DFT results

At the r²SCAN level, an O atom (bonded to 1 In, 2 Ga and 1 Zn; 2.74 Å from the defect) at an O vacancy holding two H (charge 0; as two H on metals; the missing O was bonded to 1 In, 1 Ga and 2 Zn; nearest metals Ga at 1.9 Å, Zn at 2.2 Å, In at 2.4 Å, Zn at 2.5 Å and Ga at 3.5 Å) in a-InGaZnO4 (cooling rate 3 K/ps) (remark: not checked against measurements; a learned potential made the glass; with the core hole its sign may differ) shows an O 1s binding energy shift in the initial-state approximation, relative to the O mean in the pristine film of 0.43 eV and an O 1s binding energy shift in the initial-state approximation, relative to the same atom without the defect of 0.09 eV. At the scalar-relativistic r²SCAN level, the strontium–lanthanum neutral-atom pair in isolation (lowest-energy spin-unrestricted solution found) shows a N↑ − N↓ at 0.35 Å separation of 1, a N↑ − N↓ at 0.4 Å separation of 1, a N↑ − N↓ at 0.45 Å separation of 1, a N↑ − N↓ at 0.5 Å separation of 1, a N↑ − N↓ at 0.6 Å separation of 3 and a N↑ − N↓ at 0.7 Å separation of 3. At the PBE0-D3(BJ)//ωB97X-D3(BJ) level, gaseous IrHCl3 (name: trichlorohydridoiridium) (remark: not checked against measurements) shows a vertical ionisation energy (VIE) of 9.43 eV, an adiabatic ionization potential of 9.10 eV, an EA (vertical) of 3.01 eV, an AEA of 3.32 eV and a first VDE of the corresponding monoanion of 3.57 eV. According to scalar-relativistic r²SCAN, an isolated pair of neutral Cr and Bi atoms (lowest electronic state found, the interaction energy over the bare nuclei's repulsion) (remark: not checked against measurements; lacks spin-orbit coupling, which matters here) has a screening function at an interatomic distance of 1.1 Å of 0.00514, a screening function at an interatomic distance of 1.2 Å of 0.00375, a screening function at an interatomic distance of 1.3 Å of 0.00269, a screening function at an interatomic distance of 1.4 Å of 0.00194, a screening function at an interatomic distance of 1.5 Å of 0.00137 and a screening function at an interatomic distance of 1.6 Å of 0.000957. According to transition-state theory with Eckart tunneling on PBE0-D3(BJ)//ωB97X-D3(BJ), the gas-phase reaction MoOF4 + SiCl(OSiH3)3 → Mo(OSi(OSiH3)3)ClF4 (second reactant: a molecular model of a chloride; surface modeled: silica) (remark: not checked against measurements) has a log₁₀[k∞(100 °C)/(cm³ molec⁻¹ s⁻¹)] of -32.8, a log₁₀[k∞(200 °C)/(cm³ molec⁻¹ s⁻¹)] of -29.4, a log₁₀[k∞(300 °C)/(cm³ molec⁻¹ s⁻¹)] of -27.1 and a log₁₀[k∞(400 °C)/(cm³ molec⁻¹ s⁻¹)] of -25.5. According to HSE06 ΔSCF on r²SCAN+rVV10 geometries, a surface Hf atom (bonded to 6 O, and to S of the adsorbate; 3.3 Å below the adsorbate-free surface's top heavy atom) beside intact adsorbed HexSH on a-HfO2 (6.7 OH/nm²) (adsorption density 0.84 nm⁻²) (remark: its lab check passed, but had no case like this; one small patch, and a learned potential made the glass; its calibration, in a metal, may not carry over; less sure for a transition metal in a compound) has a Hf 4f7/2 binding energy (referenced to the vacuum level of the adsorbate-free surface, calibrated to one measured line) of 20.70 eV. According to r²SCAN+rVV10 with spin–orbit coupling, freestanding 1T-SnSe2 monolayer with one Ni adatom (remark: such values missed their lab check) has a (2+/+) thermodynamic transition level above the valence band edge of -0.59 eV, a (2+/+) thermodynamic transition level below the conduction band edge of 1.67 eV, a (+2/+1) charge transition level relative to the vacuum level of -6.89 eV, a (+/0) thermodynamic transition level above the valence band edge of 0.40 eV, a donor ionization energy (+/0) of 0.68 eV and a (+1/0) charge transition level relative to the vacuum level of -5.90 eV. At the optB88-vdW//rev-vdW-DF2 level, the dissociation step *Hf(NH)I2 → *HfI2 + *NH on the (100) facet of HfN terminated by both Hf and N (remark: the same calculation in rev-vdW-DF2 missed its lab check; the program warned about an electronic state) shows a forward activation barrier from the adsorbed reactant of 2.12 eV. At the LDA level, a bilayer of PtSSe (S-Pt-Se from the bottom) on H-MoTe2 in AbA BaC stacking (stacking sequence read from the bottom up, capital letters denote anions, lattice-matched by strain) (remark: not checked against measurements) shows a vdW gap d_vdW (atomic plane to atomic plane) of 3.005 Å, a potential step ΔV (upper minus lower vacuum) of 297.3 mV, a rigid-layer shear mode frequency of 17.4 1/cm and a rigid-layer LBM frequency of 30.2 1/cm. At the optB88-vdW//r²SCAN+rVV10 level, the reaction WCl5 → WCl4* + Cl* on a-SiO2 (4.1 OH/nm²) (cell footprint 1.45 nm²) (remark: not checked against measurements; one patch of a glass that a learned potential made; the slab has a lower form) shows an adsorbed-product state energy with respect to the isolated reactants of -1.31 eV. According to r²SCAN+rVV10, the reaction Si-O + H2O → Si-OH + H-O of one molecule with one Si-O bond in amorphous phase of Y2Si2O7 (at one 1.66 Å bond picked as typical, with the attacked Si bonded to 4 O, and the leaving O to 1 Si and 2 Y at angles of 99° and 126° to the bond, before the molecule comes) (remark: a learned potential made the glass) has a net Bader charge of the silicon atom under attack of 3.21 e and a QTAIM charge of the leaving O atom of -1.55 e. At the r²SCAN level, slip by 1/2[1-10] on (110) in AlSb in F-43m (remark: not checked against measurements) shows an unstable stacking energy, atoms relaxed only perpendicular to the fault plane of 1314 mJ/m², a fractional slip displacement at the energy maximum, relaxed only along the plane normal of 0.5 and an ideal shear strength (atoms relaxed only normal to the slip plane) of 9.88 GPa. According to transition-state theory on ωB97M-V//PBE0-D3(BJ) with Lindemann falloff, the gas-phase reaction cyclo[CH2CH2CH2CH2CH2] → cyclo[CH2CH2CH2CHCH] + H2 (remark: this method missed its lab check on main-group rates) has a log10 k(T, p) in s⁻¹ for T = 300 °C, p = 100 Pa, bath gas N2 of -29.8. At the r²SCAN ΔSCF on r²SCAN+rVV10 geometries level, a Ru atom (in C12H13Ru; bonded to 8 C, and to 3 Ru of the surface) of reacted (benzene)(1,3-cyclohexadiene)ruthenium (split into C12H13Ru (on Ru) and H (on Ru)) on clean Ru(0001) surface (adsorption density 0.99 nm⁻²) (remark: not checked against measurements; other products may be lower; less sure for a transition metal in a compound) shows a core-level Ru 3d5/2 binding-energy shift (relative to Ru bonded to 10 C in gaseous Ru(C6H6)(chd), after adding the adsorbate-free surface's work function) of -0.22 eV, an initial-state part of the Ru 3d5/2 shift (relative to Ru bonded to 10 C in gaseous Ru(C6H6)(chd), after adding the adsorbate-free surface's work function) of 2.19 eV and a final-state (screening) part of the Ru 3d5/2 shift (relative to Ru bonded to 10 C in gaseous Ru(C6H6)(chd), after adding the adsorbate-free surface's work function) of -2.41 eV. According to transition-state theory on r²SCAN+rVV10 (no better than guessing on published processes), the initial uptake of bis(cyclopentadienyl)cobalt after the inhibitor (dimethylamino)trimethylsilane (100 Pa; a layer with a one-molecule gap in each cell wherever it stays) on bare Co(0001) versus amorphous SiO2 with 4.1 OH per nm² (precursor at 10 Pa) (remark: this method missed its lab check on sticking probabilities; first steps on ideal surfaces, not a film's selectivity; one patch of a glass that a learned potential made; the slab has a lower form; this approach missed its lab check on selectivity; uptake on Co(0001) may be too high; uptake on SiO2 may be too high) has a log10 of the Co(0001)/SiO2 uptake rate ratio at 150 °C of 15.1 and a log10 of the Co(0001)/SiO2 uptake rate ratio at 250 °C of 13.2. At the ωB97M-V//ωB97X-D3(BJ) level, the AsH(SH)⁺ + H + 2e⁻ channel in electron ionization of gaseous AsH2(SH) (remark: not checked against measurements) shows a thermochemical reaction threshold ΔE(0 K) of 10.88 eV.